According to r²SCAN+rVV10, Be-doped rock-salt MgO (4 Be replacing Mg in 16 formula units) (one quasi-random cell, (001) film clamped to the lattice of NbN, space group P1, pseudocubic axes a ≤ b) (remark: not checked against measurements; the rock-salt cell is far from its ideal form; includes local shifts around the defects) has a mean polar displacement of Mg along a of 0.054 Å, a mean polar displacement of Mg along b of 0.044 Å and a mean polar displacement of Mg along c of 0.059 Å.